Computed values

With r2SCAN+rVV10, we obtain for the (11-1) surface of oxygen monofluoride (OF) [C2/c] an E_surf of 0.13 J m-2.

With DD-r2SCANH with spin-orbit coupling, we obtain for MoGa2N4 [R-3] a DD-r2SCANH minimum direct gap minus fundamental gap of 0.00 eV.

With HSE06+D3, we obtain for HgSb2 [R-3m] an atomic volume of 29.1 A^3/atom.

Calculations on α-Y2Si2O7 [P-1] with DFT (r2SCAN) yield a phonon mean free path at 50% cumulative lattice thermal conductivity at 300 K (BTE, r2SCAN) of 8.5 nm, a proportion of heat-carrying phonon scattering due to four-phonon interactions in an r2SCAN BTE calculation at 300 K of 9.0 % and a r2SCAN Boltzmann-transport lattice thermal conductivity κ_l along the best-conducting direction at 300 K of 2.40 W/m·K.

Calculations on PtLaSb [F-43m] with hybrid DFT (HSE06) yield a calculated minimum direct band gap of 0.78 eV.

With r2SCAN+rVV10, we obtain for perovskite RhPrO3 a bulk elastic modulus of 204 GPa.

Calculations on WHfRbCsB2O9 [Cc] with r2SCAN, of the electrons alone, at long wavelengths yield an optical anisotropy Δn of 0.021 and a refractive index (RI) of 1.611.

With DFT (r2SCAN), we obtain for the (101) surface of tantalum disilicide (TaSi2) [I4/mmm] a workfunction of 4.90 eV. Experiment gives TaSi2 (P6222) a work function of 4.71 eV (298 K).

With DFT (r2SCAN), we obtain for the (101) surface of Ti2Ni2Sn [P42/mnm] (no spin) an E_surf of 1.78 J m-2.

Calculations on ScSiSe3 [R-3] (temperature: 300) with derived from AMSET without the carriers' screening of phonons (r2SCAN's bands fitted to HSE06's, with spin-orbit coupling), and from the phonons' Boltzmann equation (r2SCAN+rVV10) yield an n-type zT_max at 600 K with κ_lat extrapolated from 300 K of 0.2.

Calculations on LaPb4NaSe6 [I4_1/amd] (temperature: 600, bands: hse06, carriers: holes, doping: 19) with strained cells' stresses (r2SCAN) yield a longitudinal elastic modulus (AMSET input) of 78 GPa.

With DFT (r2SCAN), we obtain for Cs2Si2O3Se2 [P-43m] (temperature: 300) a lattice thermal conductivity along [001] at 300 K obtained by solving the BTE with r2SCAN force constants of 0.42 W/m·K.

Calculations on InMoO3 [R3c] with r2SCAN+U, an upper bound yield an energy gain from the polar distortion of 104.7 meV atom⁻¹ and a polarisation switching energy barrier E_b of 104.7 meV atom⁻¹.

Calculations on the (310) surface of RuMgScSb [F-43m] with DFT (r2SCAN) yield an E_surf of 0.78 J m-2.

Calculations on MoO [P42/mmc] with r2SCAN+U yield a maximum local magnetic moment of 2.01 μ_B, a μ_0M of 0.00 T and an energy of the lowest non-ferromagnetic order relative to the ferromagnetic state of -395 meV per magnetic atom.

With DFT (r2SCAN), we obtain for Nb4Ti5Al2Li4O25 [Cmc2_1] a magnetization M of 0.00 Bohr magnetons per atom.

Calculations on GaSbO4 [I41md] with DFT (r2SCAN) yield a density of 6.58 g/cm3, an energy above the lowest-energy combination of other phases of -102 meV atom⁻¹ and an E_coh of 4.59 eV/atom. Experiment gives GaSbO4 (tetragonal, P42/mnm) a density of 6.57 g/cm³ (powder, from lattice parameters, X-ray density).

With DFT (r2SCAN), we obtain for ZnSb3O8 [Immm] an atomic volume of 11.9 A^3/atom.

With DFT (r2SCAN), we obtain for the (110) surface of AgBO2 [Cc] (remark: may be polar) an E_surf of 0.45 J m-2.

With DFT (r2SCAN), we obtain for Ti2ZrB4C [R-3m] a magnetization M of 0.00 Bohr magnetons per atom.

With hybrid DFT (HSE06), we obtain for PaCsI6 [R-3m] a calculated minimum direct band gap of 2.23 eV and a calculated band gap including spin-orbit coupling of 2.03 eV.

With DFT (r2SCAN), we obtain for NiNb4Zr4 [C2/m] a density of 7.54 g/cm3, an energy above the lowest-energy combination of other phases of 29 meV atom⁻¹, an E_coh of 5.98 eV/atom and a DOS(E_F) of 1.31 per eV per atom.

With hybrid DFT (HSE06), we obtain for CsOF8P [P2_1/c] a calculated electronic band gap of 6.27 eV.

With DFT (r2SCAN), we obtain for GaCa4LiAs4 [Cm] a density of 3.69 g/cm3, an energy above the lowest-energy combination of other phases of 30 meV atom⁻¹ and an E_coh of 3.60 eV/atom.

With DFT-PBEsol, we obtain for the (201) surface of Sc3B3N [C2/m] a workfunction of 3.39 eV.

With DFT (r2SCAN), we obtain for the (111) surface of Y2CaO4 [Fd-3m] an E_surf of 1.55 J m-2.

Calculations on BNH [P2_1/c] with r2SCAN+rVV10 yield a ΔH_f of -0.84 eV/atom.

With DFT (r2SCAN), we obtain for NiCa2LiN2 [P-4m2] a ΔH_f of -0.74 eV/atom.

Calculations on Mg6B2N [P-6m2] (spin-orbit: if heavy) with anisotropic Eliashberg theory in r2SCAN yield a T_c (anisotropic Eliashberg, r2SCAN, any SOC correction included) of 51.9 K.

Calculations on V6CoAl [Pm-3] (spin-orbit: if heavy) with isotropic Eliashberg theory in r2SCAN yield a superconducting T_c within the isotropic approximation to Eliashberg theory of 14.2 K.

Calculations on the (105) surface of CsIn2Sb2 [I4/mmm] with r2SCAN+rVV10 yield an E_surf of 0.34 J m-2.

Calculations on the (310) surface of ordered W0.75Mo0.25 [Pm-3n] with r2SCAN+rVV10 yield a workfunction of 4.55 eV.